Within HSE06 with spin–orbit coupling, the interface of Si0.75Ge0.25 with Si0.1875Ge0.8125 (substrate: Si0.25Ge0.75(001)) is found to have a band offset CBM(Si0.1875Ge0.8125) − CBM(Si0.75Ge0.25) of 0.566 eV, a band offset VBM(Si0.75Ge0.25) − VBM(Si0.1875Ge0.8125) of -0.338 eV, a calculated E_g(Si0.75Ge0.25) of 0.704 eV and a calculated E_g(Si0.1875Ge0.8125) of 0.932 eV.

Within HSE06 with spin–orbit coupling, the interface of In0.25Ga0.75As with In0.125Al0.0625Ga0.8125As (substrate: In0.125Al0.0625Ga0.8125As(001)) is found to have a band offset CBM(In0.125Al0.0625Ga0.8125As) − CBM(In0.25Ga0.75As) of 0.155 eV, a band offset VBM(In0.25Ga0.75As) − VBM(In0.125Al0.0625Ga0.8125As) of 0.0808 eV, a calculated E_g(In0.25Ga0.75As) of 0.914 eV and a calculated E_g(In0.125Al0.0625Ga0.8125As) of 1.15 eV.

Within HSE06 with spin–orbit coupling, the interface of Si0.125Ge0.875 with In0.5Al0.3125Ga0.1875P (substrate: Ge(110)) (remark: this method failed a lab check: barrier for electrons) is found to have a band offset CBM(In0.5Al0.3125Ga0.1875P) − CBM(Si0.125Ge0.875) of 0.302 eV.

GaAs0.125P0.875/GaP on GaP(001) was studied in HSE06 with spin–orbit coupling, where its band offset CBM(GaP) − CBM(GaAs0.125P0.875) equals 0.00760 eV, its band offset VBM(GaAs0.125P0.875) − VBM(GaP) equals 0.116 eV, its calculated E_g(GaAs0.125P0.875) equals 2.09 eV and its calculated E_g(GaP) equals 2.22 eV.

the interface of β-Ga2O3 with β-Al0.75In0.5Ga0.75O3 (substrate: β-Al0.75In0.5Ga0.75O3(010)) was studied in a dielectric-dependent hybrid with spin–orbit coupling, where its band offset CBM(β-Al0.75In0.5Ga0.75O3) − CBM(β-Ga2O3) equals 0.0648 eV, its calculated E_g(β-Ga2O3) equals 4.87 eV and its calculated E_g(β-Al0.75In0.5Ga0.75O3) equals 4.95 eV.

the interface of InP with In0.625Al0.1875Ga0.1875As (substrate: InAs0.875P0.125(001)) was studied in HSE06 with spin–orbit coupling, where its band offset CBM(In0.625Al0.1875Ga0.1875As) − CBM(InP) equals -0.219 eV, its band offset VBM(InP) − VBM(In0.625Al0.1875Ga0.1875As) equals -0.242 eV, its calculated E_g(InP) equals 1.06 eV and its calculated E_g(In0.625Al0.1875Ga0.1875As) equals 0.595 eV.

the interface of InAs0.1875Sb0.8125 with InSb (substrate: InP0.125Sb0.875(001)) was studied in HSE06 with spin–orbit coupling (remark: a layer has next to no gap), where its band offset CBM(InSb) − CBM(InAs0.1875Sb0.8125) equals 0.236 eV, its band offset VBM(InAs0.1875Sb0.8125) − VBM(InSb) equals -0.114 eV, its calculated E_g(InAs0.1875Sb0.8125) equals -0.0218 eV and its calculated E_g(InSb) equals 0.100 eV.

Within HSE06 with spin–orbit coupling, the interface of Zn0.3125Cd0.6875Se with Cd0.75Mg0.25S (substrate: InP(001)) is found to have a band offset CBM(Cd0.75Mg0.25S) − CBM(Zn0.3125Cd0.6875Se) of 0.231 eV, a band offset VBM(Zn0.3125Cd0.6875Se) − VBM(Cd0.75Mg0.25S) of 0.749 eV, a calculated E_g(Zn0.3125Cd0.6875Se) of 1.56 eV and a calculated E_g(Cd0.75Mg0.25S) of 2.54 eV.

Within a dielectric-dependent hybrid with spin–orbit coupling, the interface of β-Al0.25In0.5Ga1.25O3 with β-Al0.75In0.5Ga0.75O3 (substrate: β-Al0.25In0.5Ga1.25O3(−201)) is found to have a band offset CBM(β-Al0.75In0.5Ga0.75O3) − CBM(β-Al0.25In0.5Ga1.25O3) of 0.223 eV, a calculated E_g(β-Al0.25In0.5Ga1.25O3) of 4.55 eV and a calculated E_g(β-Al0.75In0.5Ga0.75O3) of 4.88 eV.

the interface of AlAs0.6875P0.3125 with Al0.0625Ga0.9375As (substrate: GaAs(001)) was studied in HSE06 with spin–orbit coupling, where its band offset CBM(Al0.0625Ga0.9375As) − CBM(AlAs0.6875P0.3125) equals 0.0942 eV, its band offset VBM(AlAs0.6875P0.3125) − VBM(Al0.0625Ga0.9375As) equals -0.650 eV, its calculated E_g(AlAs0.6875P0.3125) equals 1.93 eV and its calculated E_g(Al0.0625Ga0.9375As) equals 1.37 eV.

the interface of KNbO3 with LaScO3 (substrate: KTaO3(001)) was studied in a dielectric-dependent hybrid with spin–orbit coupling (remark: this method failed a lab check: barrier for electrons), where its band offset CBM(LaScO3) − CBM(KNbO3) equals 3.24 eV.

the interface of Ge with Si0.03125Ge0.96875 (substrate: Si0.25Ge0.75(001)) was studied in HSE06 with spin–orbit coupling, where its band offset CBM(Si0.03125Ge0.96875) − CBM(Ge) equals 0.00588 eV, its band offset VBM(Ge) − VBM(Si0.03125Ge0.96875) equals 0.0295 eV, its calculated E_g(Ge) equals 0.704 eV and its calculated E_g(Si0.03125Ge0.96875) equals 0.739 eV.

the interface of In0.3125Al0.5Ga0.1875As with In0.6875Al0.25Ga0.0625As0.9375P0.0625 (substrate: InP(001)) was studied in HSE06 with spin–orbit coupling, where its band offset CBM(In0.6875Al0.25Ga0.0625As0.9375P0.0625) − CBM(In0.3125Al0.5Ga0.1875As) equals -0.340 eV, its band offset VBM(In0.3125Al0.5Ga0.1875As) − VBM(In0.6875Al0.25Ga0.0625As0.9375P0.0625) equals -0.0863 eV, its calculated E_g(In0.3125Al0.5Ga0.1875As) equals 1.40 eV and its calculated E_g(In0.6875Al0.25Ga0.0625As0.9375P0.0625) equals 0.972 eV.

InP/InAs on GaAs0.3125Sb0.6875(001) was studied in HSE06 with spin–orbit coupling, where its band offset CBM(InAs) − CBM(InP) equals -0.480 eV, its band offset VBM(InP) − VBM(InAs) equals -0.441 eV, its calculated E_g(InP) equals 1.24 eV and its calculated E_g(InAs) equals 0.317 eV. Measurements on the interface of InP with InAs find a conduction band offset of 0.5 eV (InP's edge is the higher).

Within HSE06 with spin–orbit coupling, Cd0.25Mg0.75S0.9375Se0.0625/Al0.0625Ga0.9375P0.875Sb0.125 on Ge(110) (remark: this method failed a lab check: barrier for electrons) is found to have a band offset CBM(Al0.0625Ga0.9375P0.875Sb0.125) − CBM(Cd0.25Mg0.75S0.9375Se0.0625) of 0.0246 eV.

Al0.5Ga0.5N/AlN on AlN(10−10) was studied in HSE06 with spin–orbit coupling, where its band offset CBM(AlN) − CBM(Al0.5Ga0.5N) equals 0.709 eV, its calculated E_g(Al0.5Ga0.5N) equals 4.47 eV and its calculated E_g(AlN) equals 5.64 eV.

Al0.9375Ga0.0625As/GaAs on GaAs(001) was studied in HSE06 with spin–orbit coupling, where its band offset CBM(GaAs) − CBM(Al0.9375Ga0.0625As) equals -0.117 eV, its band offset VBM(Al0.9375Ga0.0625As) − VBM(GaAs) equals -0.547 eV, its calculated E_g(Al0.9375Ga0.0625As) equals 1.97 eV and its calculated E_g(GaAs) equals 1.30 eV.

Within HSE06 with spin–orbit coupling, GaAs0.875Sb0.125/In0.75Ga0.25As0.3125P0.6875 on GaAs(001) is found to have a band offset CBM(In0.75Ga0.25As0.3125P0.6875) − CBM(GaAs0.875Sb0.125) of -0.178 eV, a band offset VBM(GaAs0.875Sb0.125) − VBM(In0.75Ga0.25As0.3125P0.6875) of 0.338 eV, a calculated E_g(GaAs0.875Sb0.125) of 1.06 eV and a calculated E_g(In0.75Ga0.25As0.3125P0.6875) of 1.22 eV.

the interface of In0.75Al0.1875Ga0.0625P with Zn0.3125Cd0.6875S (substrate: GaAs(110)) was studied in HSE06 with spin–orbit coupling (remark: this method failed a lab check: barrier for electrons), where its band offset CBM(Zn0.3125Cd0.6875S) − CBM(In0.75Al0.1875Ga0.0625P) equals -0.513 eV.

Within a dielectric-dependent hybrid with spin–orbit coupling, β-Al0.25In0.25Ga1.5O3/β-Al0.25Ga1.75O3 on β-Al0.25In0.25Ga1.5O3(001) is found to have a band offset CBM(β-Al0.25Ga1.75O3) − CBM(β-Al0.25In0.25Ga1.5O3) of 0.156 eV, a calculated E_g(β-Al0.25In0.25Ga1.5O3) of 4.93 eV and a calculated E_g(β-Al0.25Ga1.75O3) of 5.05 eV.

Within HSE06 with spin–orbit coupling, the interface of Al0.625Ga0.375As with Al0.25Ga0.75As0.5625Sb0.4375 (substrate: GaAs(001)) is found to have a band offset CBM(Al0.25Ga0.75As0.5625Sb0.4375) − CBM(Al0.625Ga0.375As) of 0.0307 eV, a band offset VBM(Al0.625Ga0.375As) − VBM(Al0.25Ga0.75As0.5625Sb0.4375) of -0.859 eV, a calculated E_g(Al0.625Ga0.375As) of 1.95 eV and a calculated E_g(Al0.25Ga0.75As0.5625Sb0.4375) of 1.13 eV.

Within HSE06 with spin–orbit coupling, the interface of AlAs0.4375Sb0.5625 with InAs0.8125P0.1875 (substrate: In0.5Al0.5As(001)) is found to have a band offset CBM(InAs0.8125P0.1875) − CBM(AlAs0.4375Sb0.5625) of -0.974 eV, a band offset VBM(AlAs0.4375Sb0.5625) − VBM(InAs0.8125P0.1875) of 0.0220 eV, a calculated E_g(AlAs0.4375Sb0.5625) of 1.46 eV and a calculated E_g(InAs0.8125P0.1875) of 0.511 eV.

the interface of GaN with AlN (substrate: Al0.5Ga0.5N(0001)) was studied in HSE06 with spin–orbit coupling, where its band offset CBM(AlN) − CBM(GaN) equals 1.39 eV, its calculated E_g(GaN) equals 3.29 eV and its calculated E_g(AlN) equals 5.36 eV. Experiment gives the interface of GaN with AlN a conduction band offset of 2.05 eV (in size, (0001) face).

Within HSE06 with spin–orbit coupling, the interface of GaSb with In0.6875Al0.125Ga0.1875As0.6875Sb0.3125 (substrate: GaSb(001)) is found to have a band offset CBM(In0.6875Al0.125Ga0.1875As0.6875Sb0.3125) − CBM(GaSb) of -0.590 eV, a band offset VBM(GaSb) − VBM(In0.6875Al0.125Ga0.1875As0.6875Sb0.3125) of 0.357 eV, a calculated E_g(GaSb) of 0.589 eV and a calculated E_g(In0.6875Al0.125Ga0.1875As0.6875Sb0.3125) of 0.356 eV.